First-principles data

| Formula | Symmetry | System | Theory | Remark | Electron affinity (EA) [eV] | experiment |
|---|---|---|---|---|---|---|
| chalcopyrite CuAlS2 (110) surface | #122 | 9.4 Å thin film | r²SCAN+D3(BJ) | - | 3.97 | - |
| SnSiO4 (100) surface | #113 | 6.7 Å thin film | DFT (PBEsol) | - | 5.80 | - |
| W5S6Se4 | #8 | ultrathin sheet, 1 layer thick | r2SCAN meta-GGA | - | 3.65 | - |
| ZrTiP2Cl2 | - | ultrathin sheet | DFT-LDA | doubtful | 4.89 | - |
| double perovskite LiSr2ReO6 (100) surface | #87 | 11.0 Å thin film | DFT (PBE) | - | 4.67 | - |
| InSbSeTe2 | #160 | ultrathin sheet, 3-layer | revPBE+D3(BJ) | doubtful | 4.80 | - |
| BaAgBi (11-20) surface | #194 | 4.9 Å thin film | r2SCAN meta-GGA | - | 2.73 | - |
| SnGe3S2Se6 | - | ultrathin sheet | r2SCAN meta-GGA | doubtful | 5.59 | - |
| MgCdZn2O4 (010) surface | #8 | 8.3 Å thin film | DFT (PBEsol) | - | 4.43 | - |
| Ga3Al2AsSb4 (100) surface | #44 | 4.3 Å thin film | r2SCAN meta-GGA | - | 4.09 | - |
| SiSSe | #156 | ultrathin sheet, 1 layer thick | PBE+D3(BJ) | doubtful | 5.25 | - |
| MgZnTe2 (11-20) surface | #160 | 6.6 Å thin film | PBEsol+D3 | - | 3.34 | - |
| Bi2Te2Se | #166 | ultrathin sheet, 3-layer | SCAN | - | 4.65 | - |
| Al3PSb2 (100) surface | #44 | 6.3 Å thin film | LAK | - | 4.97 | - |
| InAlN2 (110) surface | #122 | 4.9 Å thin film | HSE06 hybrid DFT | - | 3.85 | - |
| Sn6MgZnO8 | - | sheet | DFT (PBEsol) | doubtful | 2.29 | - |
| stishovite (SiO2) | - | (100) slab, 6.4 Å thin film | DFT (PBE) | - | 4.11 | SiO2 (phase not stated): electron affinity = 0.9 eV |
| cubic diamond (C) | - | (111) slab, 12.3 Å layer with hydrogen surface passivation | rev-vdW-DF2 | - | 1.35 | - |
| BiSbTe3 | #10 | ultrathin sheet, 1 layer thick | PBE+D3(BJ) | - | 4.26 | - |
| monoclinic KO3Cl (010) surface | - | 8.4 Å thin film | DFT (PBEsol) | - | 1.56 | - |
| CuInO2 (11-20) surface | #156 | 3.5 Å thin film | DFT (PBE) | - | 4.23 | - |
| scheelite ZrGeO4 (001) surface | - | 5.3 Å thin film | DFT-LDA | - | 4.18 | - |
| LiSbTe2 | P-421m | (100) surface, 11.0 Å film | HSE06 hybrid DFT | doubtful: the cell's symmetry or starting geometry may have kept it from a lower structure | 4.64 | - |
| scheelite-type BaWO4 (001) surface | #88 | 12.9 Å thin film | rSCAN | - | 2.50 | - |